DFT results

WTiMo2S8 [Imm2], +2.4% uniaxial deformation along [001] by SG4 -> N(E) within ~0.4 eV of EF 0.290 states/eV per atom
Ge2BiIn3Te8 [Pm] by LDA -> N(E) within ~0.4 eV of EF 0.270 states/eV per atom
B4Al3Sb4As3 [Imm2] by r²SCAN -> N(E) within ~0.4 eV of EF 0.067 states/eV per atom
CrPd2 [P21/m] by rMS-RPBEl -> N(E) within ~0.4 eV of EF 0.983 states/eV per atom, largest atomic spin magnetic moment 3.173 Bohr magnetons
La2Pt8P [Amm2] by PBEsol -> N(E) within ~0.4 eV of EF 0.451 states/eV per atom
Mn4GaAl3 [Pmmm], no spin by PBEsol -> N(E) within ~0.4 eV of EF 1.815 states/eV per atom, energy difference ΔE with respect to the ferromagnetically initialised state 346.5 meV per Mn atom
Zr2VAl3 [R-3m], moments aligned ferromagnetically by WC -> N(E) within ~0.4 eV of EF 0.906 states/eV per atom, spin polarization near EF -0.45 %, largest atomic spin magnetic moment 0.135 Bohr magnetons
MgV5O12 [C2], -2% uniaxial deformation along [100] by PBEsol -> N(E) within ~0.4 eV of EF 0.368 states/eV per atom, spin polarization near EF 51.87 %, largest atomic spin magnetic moment 1.382 Bohr magnetons, strain-induced change in total energy 1.455 meV atom⁻¹, σ (uniaxial, tension positive) -1.781 GPa